Formula  Theory  Shortest bond from adsorbate Al to surface Al [Å]  Nearest-neighbour Al_ads–Sc_surf distance [Å]  Nearest-neighbour Cl_ads–Sc_surf distance [Å]  d(Al–C) in the adsorbate [Å]  d(C–H) in the adsorbate [Å]  d(Al–Cl) in the adsorbate [Å]
Al(CH3)Cl on Al/Sc-terminated Al3Sc(111)  rev-vdW-DF2  2.67  2.97  2.61  1.96  1.10  2.28